{"formula": "MgZn₂O₃", "sg": "Cmc2₁, no. 36", "xc": "HSE06+BSE", "real part of the complex refractive index at 589 nm with excitonic effects": 2.036}